Computed values

* (OH + H)/Si(100)-(2×1) at one pair per dimer with all OH along the same edge of the row, reaction O-H* + Si2Cl6 → O-Si(SiCl3)Cl2* + HCl (first ligand exchange; SiCl3 = trichlorosilyl), periodic cell with a 1.18 nm² cross section: r²SCAN+rVV10 (remark: its k-points omit Γ, so the gap may be too wide) highest occupied level of the slab relative to the vacuum level before the reaction -4.94 eV, lowest unoccupied eigenvalue of the slab prior to the step (E_vac = 0) -3.39 eV, position of the slab's highest filled level on the vacuum scale following the reaction and release of any volatile product -5.18 eV
* bare (110) surface of GaP, etch step *Ga + *PH2 + HF(g) → *Ga-F + PH3(g) (HF turning PH2 into PH3; once the site has reacted with 2 HF), periodic slab with a lateral area of 1.25 nm²: r²SCAN+rVV10 (remark: its k-points omit Γ, so the gap may be too wide) highest occupied level of the slab relative to the vacuum level before reaction -5.78 eV, vacuum-referenced lowest unoccupied eigenvalue of the slab prior to the step -3.92 eV, highest occupied eigenvalue of the reacted slab, referenced to the vacuum level, with no gas-phase products present -6.24 eV, lowest unoccupied energy level of the slab relative to vacuum after the reaction step and removal of any gaseous product -4.37 eV
* clean Si(001)-2×1, strained by +3.0% in its plane, neutral C atom on Si's site, periodic cell with a 2.51 nm² cross section: r²SCAN+rVV10 (remark: a bare dimer is flat rather than buckled in some state; its k-points omit Γ, so the gap may be too wide; on this stretched face a flat dimer may be lower) highest occupied level of the slab (with C in the sixth atomic layer, relative to vacuum) -5.19 eV, lowest unoccupied level of the slab (with C in the sixth atomic layer, relative to vacuum) -4.91 eV, highest occupied level of the slab (with C in the ninth atomic layer, relative to vacuum) -5.19 eV, lowest unoccupied level of the slab (with C in the ninth atomic layer, relative to vacuum) -4.91 eV
* hydroxylated α-Al2O3(0001) surface bearing 15.3 bridging OH per nm², reaction O-H* + SiMe(NMe2)3 → O-SiMe(NMe2)2* + HNMe2 (first ligand exchange), periodic cell with a 1.37 nm² cross section: r²SCAN+rVV10 highest occupied level of the slab relative to the vacuum level before the reaction -5.57 eV, lowest unoccupied eigenvalue of the slab prior to the step (E_vac = 0) -0.60 eV, outward dipole change Δμ per cell (TS − initial surface) -0.31 e Å
* α-cristobalite SiO2(101) with a single-silanol density of 4.9 nm⁻², reaction O-La(iPrCp)2* + H2O + H2O → O-La(iPrCp)(OH)* + iPrCpH + H2O (co-reactant's ligand exchange; following O-H* + La(iPrCp)3 → O-La(iPrCp)2* + iPrCpH; the grafted La is bonded to two O and two OH of the surface), periodic cell with a 1.63 nm² cross section: r²SCAN+rVV10 position of the slab's highest filled level on the vacuum scale following the reaction and release of any volatile product -5.42 eV, energy of the slab's lowest unoccupied state relative to the vacuum level after reaction and removal of any gas-phase product -1.44 eV, Δμ_z per cell (z outward, surface after the step minus surface before, any gaseous product removed) 0.10 e Å
* hydroxylated monoclinic HfO2(-111), with 2.3 terminal OH and 2.3 bridging OH per nm², reaction O-H* + SnCl4 → O-SnCl3* + HCl (first ligand exchange), periodic cell with a 1.31 nm² cross section: r²SCAN+rVV10 highest occupied level of the slab relative to the vacuum level before the reaction -7.02 eV, lowest unoccupied eigenvalue of the slab prior to the step (E_vac = 0) -2.18 eV, position of the slab's highest filled level on the vacuum scale following the reaction and release of any volatile product -7.61 eV, energy of the slab's lowest unoccupied state relative to the vacuum level after reaction and removal of any gas-phase product -3.59 eV
* NH2/OH/NH-terminated a-Si2N2O (1.7, 3.4 and 3.4 groups/nm², respectively), etch step (*N)(*O)2SiF + HF(g) + H2O(g) → (*N)(*O)SiF2 + *OH + H2O(g) (HF breaking the Si-O back bond, with H2O as the proton's relay), initial d(Si–F) = 1.59 Å, d(Si–O) = 1.62 and 1.62 Å, d(Si–N) = 1.70 Å at the reacting Si, cleaved bond 1.62 Å, cell area 1.18 nm²: r²SCAN+rVV10 (remark: one patch of a glass that a learned potential made; one site of one small amorphous model; the surface is metastable, as it has a lower form) highest occupied level of the slab relative to the vacuum level before reaction -6.01 eV, vacuum-referenced lowest unoccupied eigenvalue of the slab prior to the step -1.52 eV
* bare anatase TiO2(101), etch step CF3I(g) → CF3 (on 1 O and 1 Ti) + I (on 1 Ti) (CF3I breaking its C-I bond), 1.16 nm² cell: r²SCAN+rVV10 highest occupied level of the slab relative to the vacuum level before reaction -7.85 eV, vacuum-referenced lowest unoccupied eigenvalue of the slab prior to the step -4.97 eV, dipole change Δμ per cell along the outward surface normal (TS minus starting surface) -0.02 e Å